Calculated properties

Crystal  Symmetry  Case  Method  Result
ZrMoNiSi$_{3}$  Amm2, No. 38  -  HSE06 hybrid DFT  bulk modulus B$_{0}$ 162 GPa
MgZn$_{3}$S$_{2}$SeTe  Pm, No. 6  -  DFT (PBEsol)  formation energy per atom -0.7 eV per atom
FrLuO$_{2}$  P6$_{3}$/mmc, No. 194  -  r2SCAN+D3(BJ)  theoretical direct gap E$_{g}$,dir 3.333 eV
LaNbGe  P4/nmm, No. 129  -  r2SCAN meta-GGA  volume 24 Å3/atom
HgZn$_{3}$STe$_{3}$  P3m1, No. 156  -  DFT (PBEsol)  volume 27 Å3/atom
MgYSiGe$_{2}$  P3m1, No. 156  -  r2SCAN meta-GGA  formation energy per atom -0.3 eV per atom
Cs$_{3}$AgTe  P6$_{3}$/m, No. 176  -1% uniaxial strain along [0001]  r2SCAN meta-GGA  volume 49 Å3/atom
NiCu$_{2}$In  P4/mmm, No. 123  on the lattice of NiCu2Al  r2SCAN+rVV10  net magnetic moment μ 0.0 μ_B/atom